At the r2SCAN level, barium metastannate [Pm-3m, no. 221] (cubic perovskite phase, loaded in tension along [100] under uniaxial-stress conditions) (remark: past the first instability in r2SCAN) shows an elastic strain energy per atom under a tensile strain of 22.5% of 274.8 meV per atom, an elastic strain energy per atom under a tensile strain of 25% of 316.3 meV per atom, an elastic strain energy per atom under a tensile strain of 27.5% of 357.2 meV per atom and an elastic strain energy per atom under a tensile strain of 30% of 397.1 meV per atom.
At the r²SCAN+rVV10 level, hafnium(IV) sulfide [P-3m1, no. 164] (1T polytype, uniaxial tension along [0001], all other stress components relaxed) shows an elastic strain energy per atom under a tensile strain of 12.5% of 19.5 meV per atom and an elastic strain energy per atom under a tensile strain of 15% of 24.4 meV per atom.
According to r2SCAN, nickel trialuminide [Pnma, no. 62] (cementite-type structure, axes c < a < b, in shear on (110) along [001], other stresses relaxed) has a strain energy at 13.1% shear strain of 56.3 meV per atom.
At the r2SCAN level, titanium disilicide [P6222, no. 180] (C40 structure, (0001)[01-10] shear, all other stress components relaxed) shows a strain energy at 21% shear strain of 157.6 meV per atom, a strain energy at 23.5% shear strain of 189.0 meV per atom, a strain energy at 24.5% shear strain of 201.3 meV per atom, a strain energy at 25.4% shear strain of 211.7 meV per atom, a strain energy at 26.2% shear strain of 220.9 meV per atom and a strain energy at 28% shear strain of 240.5 meV per atom.
At the r2SCAN level, an ordered alloy with Si on 1 of 8 In sites in indium monophosphide [F-43m, no. 216] (charge-neutral In7SiP8 cell with F-43m symmetry, sheared on the (111) plane in the [11-2] direction, remaining stresses relaxed to zero) shows a strain energy at 1.4% shear strain of 0.3 meV per atom, a strain energy at 3.5% shear strain of 1.6 meV per atom, a strain energy at 7% shear strain of 6.0 meV per atom, a strain energy at 10.5% shear strain of 12.5 meV per atom, a strain energy at 14% shear strain of 21.6 meV per atom and a strain energy at 17.5% shear strain of 33.2 meV per atom.
According to r²SCAN+rVV10, antimony tritelluride [R-3m, no. 166] (tetradymite structure, tensile loading in the [0001] direction, all other stress components relaxed to zero) has an elastic strain energy per atom under a tensile strain of 12.5% of 23.8 meV per atom and an elastic strain energy per atom under a tensile strain of 15% of 29.8 meV per atom.
According to r2SCAN, an ordered alloy with Si on 1 of 8 N sites in titanium(III) nitride [Fm-3m, no. 225] (neutral Ti8N7Si cell of symmetry Fm-3m, in tension along [100], other stresses relaxed) has an elastic strain energy per atom under a tensile strain of 15% of 193.2 meV per atom, an elastic strain energy per atom under a tensile strain of 17.5% of 237.8 meV per atom and an elastic strain energy per atom under a tensile strain of 20% of 280.3 meV per atom.
According to r2SCAN, elemental tin [I41/amd, no. 141] (β-tin-type (A5) structure, tensile loading along [110] with all remaining stresses relaxed to zero) has an elastic strain energy per atom under a tensile strain of 1% of 0.7 meV per atom, an elastic strain energy per atom under a tensile strain of 2.5% of 3.9 meV per atom, an elastic strain energy per atom under a tensile strain of 5% of 14.7 meV per atom, an elastic strain energy per atom under a tensile strain of 7.5% of 30.7 meV per atom, an elastic strain energy per atom under a tensile strain of 10% of 50.2 meV per atom and an elastic strain energy per atom under a tensile strain of 12.5% of 71.5 meV per atom.